Calculations on a sheet of SnPt2O6 in C2/m (1 layer) with r²SCAN+D3(BJ)-ATM yield a ΔHf of -0.90 eV/atom.